Calculated properties

formula, space group, functional, density of electronic states g(E) within roughly 0.2 eV on either side of the Fermi level [states/eV per atom]
Ti4CSb2, "I4/mmm, No. 139", MS-PBEl, 0.901
SrAuZn2Sn, "I4mm, No. 107", HSE06, 0.301